Computed values

We ran DFT (r2SCAN) on orthorhombic neodymium(III) sulfide and found that its me* (DOS) is 0.40 m0, its Nc at 300 K is 6.4e+18 cm^-3, its energy of the next conduction band above the lowest one is 0.59 eV, its mh* is 0.87 m0, its valence-band density-of-states effective mass is 2.4 m0 and its effective density of states in the valence band at 300 K is 9.3e+19 cm^-3. When Cs3ZnMn2Cl9 (space group R3m) is calculated with r2SCAN+U+rVV10, the me* (DOS) is 0.80 m0, the Nc at 300 K is 1.8e+19 cm^-3, the energy of the next same-spin conduction band above the lowest conduction band is 0.55 eV, the mh* is 5.8 m0, the valence-band density-of-states effective mass is 6.8 m0 and the effective density of states in the valence band at 300 K is 4.5e+20 cm^-3. When tetragonal Cu2MgGeTe4 (space group I-42m) is calculated with r2SCAN+rVV10, the me* (DOS) is 0.50 m0, the Nc at 300 K is 8.9e+18 cm^-3, the energy of the next conduction band above the lowest one is 1.13 eV, the mh* is 0.51 m0, the valence-band density-of-states effective mass is 1.2 m0 and the effective density of states in the valence band at 300 K is 3.2e+19 cm^-3. When monoclinic NdY3S6 (space group P21/m) is calculated with DFT (r2SCAN), the me* (DOS) is 0.85 m0, the Nc at 300 K is 2e+19 cm^-3, the energy of the next conduction band above the lowest one is 0.58 eV, the mh* is 0.78 m0, the valence-band density-of-states effective mass is 1.0 m0 and the effective density of states in the valence band at 300 K is 2.6e+19 cm^-3. When CaNi3(P2O7)2 (space group P21/c) is calculated with r2SCAN+U, the me* (DOS) is 21 m0, the Nc at 300 K is 2.4e+21 cm^-3, the energy of the next same-spin conduction band above the lowest conduction band is 0.06 eV, the mh* is 15 m0, the valence-band density-of-states effective mass is 12 m0 and the effective density of states in the valence band at 300 K is 1e+21 cm^-3. When orthorhombic LaMg2MnN4 (space group Pmn21) is calculated with DFT (r2SCAN), the me* (DOS) is 1.9 m0, the Nc at 300 K is 6.5e+19 cm^-3, the energy of the next same-spin conduction band above the lowest conduction band is 0.26 eV, the opposite-spin CB edge relative to the overall CB minimum is 0.59 eV, the mh* is 2.8 m0 and the valence-band density-of-states effective mass is 5.6 m0. When rhombohedral NaIrF6 (space group R-3) is calculated with DFT (r2SCAN), the me* (DOS) is 26 m0, the Nc at 300 K is 3.4e+21 cm^-3, the energy of the next same-spin conduction band above the lowest conduction band is 0.00 eV, the valence-band density-of-states effective mass is 31 m0, the effective density of states in the valence band at 300 K is 4.3e+21 cm^-3 and the ΔE to next VB (same spin) is 0.48 eV. We ran DFT (r2SCAN) on rhombohedral K2LiGa3F12 (space group R-3m) and found that its me* (DOS) is 0.58 m0, its Nc at 300 K is 1.1e+19 cm^-3, its energy of the next conduction band above the lowest one is 3.25 eV, its mh* is 8.5 m0, its valence-band density-of-states effective mass is 16 m0 and its effective density of states in the valence band at 300 K is 1.6e+21 cm^-3. We ran r2SCAN+rVV10 on monoclinic Sr2GeSe3 (space group C2/c) and found that its me* (DOS) is 1.6 m0, its Nc at 300 K is 5.3e+19 cm^-3, its energy of the next conduction band above the lowest one is 0.00 eV, its mh* is 1.7 m0, its valence-band density-of-states effective mass is 3.4 m0 and its effective density of states in the valence band at 300 K is 1.6e+20 cm^-3. When trigonal Na2S2O6 (sodium dithionate) (space group P-31m) is calculated with DFT (r2SCAN), the me* (DOS) is 0.77 m0, the Nc at 300 K is 1.7e+19 cm^-3, the energy of the next conduction band above the lowest one is 1.79 eV, the mh* is 1.7 m0, the valence-band density-of-states effective mass is 14 m0 and the effective density of states in the valence band at 300 K is 1.4e+21 cm^-3. When monoclinic Na3Nd(BO3)2 (space group P21/c) is calculated with DFT (r2SCAN), the me* (DOS) is 0.55 m0, the Nc at 300 K is 1e+19 cm^-3, the energy of the next conduction band above the lowest one is 1.09 eV, the mh* is 6.3 m0, the valence-band density-of-states effective mass is 7.3 m0 and the effective density of states in the valence band at 300 K is 5e+20 cm^-3. When SrFe2(PO4)2 (space group P21/c) is calculated with r2SCAN+U, the me* (DOS) is 18 m0, the Nc at 300 K is 1.9e+21 cm^-3, the energy of the next same-spin conduction band above the lowest conduction band is 0.03 eV, the valence-band density-of-states effective mass is 23 m0, the effective density of states in the valence band at 300 K is 2.8e+21 cm^-3 and the ΔE to next VB (same spin) is 0.02 eV. When trigonal KCaTbBr6 (space group P-31c) is calculated with r2SCAN+rVV10, the me* (DOS) is 7.0 m0, the Nc at 300 K is 4.6e+20 cm^-3, the energy of the next conduction band above the lowest one is 0.00 eV, the mh* is 3.2 m0, the valence-band density-of-states effective mass is 8.0 m0 and the effective density of states in the valence band at 300 K is 5.7e+20 cm^-3. When rhombohedral TlPbTeI (space group R3m) is calculated with r2SCAN+rVV10, the me* (DOS) is 1.4 m0, the Nc at 300 K is 4.3e+19 cm^-3, the energy of the next conduction band above the lowest one is 1.08 eV, the mh* is 0.34 m0, the valence-band density-of-states effective mass is 0.33 m0 and the effective density of states in the valence band at 300 K is 4.8e+18 cm^-3. When KLuNiO3 (space group Cmcm) is calculated with r2SCAN+U, the me* (DOS) is 9.1 m0, the Nc at 300 K is 6.9e+20 cm^-3, the energy of the next same-spin conduction band above the lowest conduction band is 0.00 eV, the mh* is 3.2 m0, the valence-band density-of-states effective mass is 3.5 m0 and the effective density of states in the valence band at 300 K is 1.6e+20 cm^-3. When monoclinic C4H5N3S (space group P21/c) is calculated with r2SCAN+rVV10, the me* (DOS) is 8.3 m0, the Nc at 300 K is 6e+20 cm^-3, the energy of the next conduction band above the lowest one is 0.00 eV, the mh* is 6.4 m0, the valence-band density-of-states effective mass is 8.0 m0 and the effective density of states in the valence band at 300 K is 5.7e+20 cm^-3. When trigonal NaPdIO6 (space group P-31c) is calculated with DFT (r2SCAN), the me* (DOS) is 13 m0, the Nc at 300 K is 1.2e+21 cm^-3, the energy of the next conduction band above the lowest one is 0.00 eV, the mh* is 5.8 m0, the valence-band density-of-states effective mass is 12 m0 and the effective density of states in the valence band at 300 K is 9.9e+20 cm^-3. When orthorhombic CrO3 (chromium trioxide) (space group Pmc21) is calculated with r2SCAN+rVV10, the me* (DOS) is 2.7 m0, the Nc at 300 K is 1.1e+20 cm^-3, the energy of the next conduction band above the lowest one is 0.29 eV, the mh* is 4.3 m0, the valence-band density-of-states effective mass is 6.1 m0 and the effective density of states in the valence band at 300 K is 3.8e+20 cm^-3. When rhombohedral Ba6Sc2W3O18 (space group R-3m) is calculated with DFT (r2SCAN), the me* (DOS) is 8.9 m0, the Nc at 300 K is 6.7e+20 cm^-3, the energy of the next conduction band above the lowest one is 0.01 eV, the mh* is 4.0 m0, the valence-band density-of-states effective mass is 6.6 m0 and the effective density of states in the valence band at 300 K is 4.2e+20 cm^-3. We ran r2SCAN+U on Mg2FeF6 (space group P42/mnm) and found that its me* (DOS) is 42 m0, its Nc at 300 K is 6.7e+21 cm^-3, its energy of the next same-spin conduction band above the lowest conduction band is 0.00 eV, its opposite-spin CB edge relative to the overall CB minimum is 0.07 eV, its valence-band density-of-states effective mass is 33 m0 and its effective density of states in the valence band at 300 K is 4.8e+21 cm^-3. When trigonal LiBaSbCl6 (space group P312) is calculated with r2SCAN+rVV10, the me* (DOS) is 1.4 m0, the Nc at 300 K is 4.3e+19 cm^-3, the energy of the next conduction band above the lowest one is 0.21 eV, the mh* is 5.5 m0, the valence-band density-of-states effective mass is 5.6 m0 and the effective density of states in the valence band at 300 K is 3.3e+20 cm^-3. We ran DFT (r2SCAN) on monoclinic CuAuSe2S2 (space group P21/m) and found that its me* (DOS) is 1.0 m0, its Nc at 300 K is 2.5e+19 cm^-3, its energy of the next conduction band above the lowest one is 0.73 eV, its mh* is 0.87 m0, its valence-band density-of-states effective mass is 1.5 m0 and its effective density of states in the valence band at 300 K is 4.8e+19 cm^-3. When KLiN2H4S2O6 (space group P21) is calculated with DFT (r2SCAN), the me* (DOS) is 0.58 m0, the Nc at 300 K is 1.1e+19 cm^-3, the energy of the next conduction band above the lowest one is 1.63 eV, the mh* is 16 m0, the valence-band density-of-states effective mass is 9.8 m0 and the effective density of states in the valence band at 300 K is 7.7e+20 cm^-3. We ran r2SCAN+rVV10 on CsK2AsS4 (space group I-42m) and found that its me* (DOS) is 0.93 m0, its Nc at 300 K is 2.2e+19 cm^-3, its energy of the next conduction band above the lowest one is 2.14 eV, its mh* is 5.4 m0, its valence-band density-of-states effective mass is 7.5 m0 and its effective density of states in the valence band at 300 K is 5.2e+20 cm^-3.